Computed values

Compound, Space group, System, Theory, Remark, Formation energy [eV]
CaNiRuGe₂, I4̄m2, "neutral Ni on the Ge site (Ni_Ge), pure-element reservoirs, 25-atom supercell", r2SCAN+rVV10, -, 1.85
Sr₂Pt₃InGe₄, P4̄m2, "neutral Pt on the Ge site (Pt_Ge) (site 2 of 3), pure-element reservoirs, 30-atom supercell", AM05, doubtful: it includes the strain energy of another functional's geometry, 0.72
RbScCr₂O₈, C2/m, "neutral Cr interstitial (Crᵢ), pure-element reservoirs, 36-atom supercell", r2SCAN+rVV10, doubtful: it includes the strain energy of another functional's geometry, -0.78
SnSTe, R3m, "neutral Sn on the Te site (Sn_Te) (3-fold site), pure-element reservoirs, 24-atom supercell", LDA, doubtful: it includes the strain energy of another functional's geometry, -0.11
ordered Sn₀.₁Si₀.₄Ge₀.₅, Imm2, "neutral Sn on the Ge site (Sn_Ge) (site 5 of 5), pure-element reservoirs, 30-atom supercell", LDA, doubtful: it includes the strain energy of another functional's geometry, 0.11
Mg2ScCu, P4mm, "neutral Cu-on-Mg antisite (12-fold site), 32-atom cell, from the pure elements", r2SCAN, -, 0.39
ordered PbSn₂Se₂.₅Te₀.₅, P3m1, "neutral Pb interstitial (Pbᵢ), pure-element reservoirs, 36-atom supercell", PET-OMat-S (machine-learned potential), doubtful: a label or description may not fit the structure that was computed, 1.42
BSF, Amm2, "neutral Li in an interstitial position (Liᵢ), pure-element reservoirs, 24-atom supercell", LDA, doubtful: it includes the strain energy of another functional's geometry, -0.82
Zr₃WN₆, Cmc2₁, "neutral W interstitial (Wᵢ), pure-element reservoirs, 40-atom supercell", optB86b-vdW, doubtful: it includes the strain energy of another functional's geometry, 3.07
CdZn₂STe₂, C222, "neutral Te on the Cd site (Te_Cd), pure-element reservoirs, 24-atom supercell", PBEsol, -, 1.86
In6N4PAs, P3m1, "neutral As-on-In antisite (site 5 of 6), 36-atom cell, from the pure elements", r2SCAN, -, 2.55
AcFBrI, -, "neutral Ac vacancy (V_Ac) in a sheet, pure-element reservoirs, 36-atom supercell", HSE06, -, 10.66
Y₄Au₃Zn, P4/mmm, "neutral Au vacancy (V_Au) (8-fold site), pure-element reservoirs, 32-atom supercell", LDA, doubtful: it includes the strain energy of another functional's geometry, 2.39
Mg₃Y₃Au₂Cu, P31m, "neutral Mg on the Y site (Mg_Y), pure-element reservoirs, 27-atom supercell", PET-MAD-S 1.6 (machine-learned potential), -, 0.77
Ti₂Rh₆B, Fm3̄m, "neutral O in an interstitial position (Oᵢ), pure-element reservoirs, 36-atom supercell", MACE-MPA-0 (machine-learned potential), -, -0.19
CoGeTe, Pbca, "neutral Te on the Co site (Te_Co), pure-element reservoirs, 24-atom supercell", PBEsol, -, 3.52
Sc₁₀As₃Se₃, P6̄2m, "neutral Se vacancy (V_Se), pure-element reservoirs, 32-atom supercell", PBEsol, -, 4.47
Sc4Au2AgGa, R-3m, "neutral Ag vacancy, 32-atom cell, from the pure elements", r2SCAN+D3(BJ)-ATM+SOC, -, 0.96
SrCa₂YSe₄, P2/m, "neutral Sr vacancy (V_Sr), pure-element reservoirs, 32-atom supercell", HSE06, doubtful: it includes the strain energy of another functional's geometry, 1.45
YB, Cmcm, "neutral Y vacancy (V_Y), B-rich limit, 36-atom supercell", HSE06, doubtful: it includes the strain energy of another functional's geometry, 1.93
cubic CeO₂, -, "neutral O vacancy (V_O), O-rich limit, 48-atom supercell", r2SCAN, doubtful: it includes the strain energy of another functional's geometry, 3.74
NaAuO₂, P2₁/m, "neutral O interstitial (Oᵢ), pure-element reservoirs, 32-atom supercell", PBEsol, -, 0.71
Pt₆PdSn, P4/mmm, "neutral Sn on the Pt site (Sn_Pt) (next to 4 Pd and 8 Pt), pure-element reservoirs, 32-atom supercell", HSE06, doubtful: it includes the strain energy of another functional's geometry, -1.86
H2Ti6O13, C2/m, "neutral Ti vacancy (site 2 of 3), 42-atom cell, from the pure elements", HSE06, doubtful: the cell isn't fully relaxed, 16.13
Mg₆YAg₄, P6̄m2, "neutral Ag vacancy (V_Ag) (9-fold site), pure-element reservoirs, 33-atom supercell", TPSS, doubtful: it includes the strain energy of another functional's geometry, 0.45
ordered Si₁.₅Ge₀.₅C, Pmn2₁, "neutral C interstitial (Cᵢ), pure-element reservoirs, 24-atom supercell", MACE-MPA-0 (machine-learned potential), -, 0.81
In₂Ga₄PAs₅, Cm, "neutral As vacancy (V_As) (site 2 of 5), pure-element reservoirs, 36-atom supercell", LDA, doubtful: it includes the strain energy of another functional's geometry, 3.37
Ga2NAs, Pmc21, "neutral As-on-Ga antisite (site 2 of 2), 32-atom cell, from the pure elements", HSE06, doubtful: it includes the strain energy of another functional's geometry, 1.97
Y₅Au₂Sb, I4/mcm, "neutral Sb vacancy (V_Sb), pure-element reservoirs, 32-atom supercell", SCAN+rVV10, doubtful: it includes the strain energy of another functional's geometry, 3.93
CaMg14Zr, P4/mmm, "neutral Zr-on-Mg antisite (site 4 of 5), 32-atom cell, from the pure elements", r2SCAN-L, doubtful: it includes the strain energy of another functional's geometry, 0.18
Mo4Pt3Ag, Cmm2, "neutral N interstitial, 32-atom cell, from the pure elements", SOGGA11, doubtful: it includes the strain energy of another functional's geometry, 0.05
Pt₃SnSeS₇, Cm, "neutral S vacancy (V_S) (site 4 of 7), pure-element reservoirs, 24-atom supercell", LDA, doubtful: it includes the strain energy of another functional's geometry, 2.65